Formula & Space group & Method & E$_{mix}$ (ref. LiAg$_{3}$ and LiIn$_{3}$, both Pm-3m) [meV atom⁻¹] \\
\hline
LiIn$_{2}$Ag & #123 & PET-OMat-S (machine-learned potential) & -32.42 \\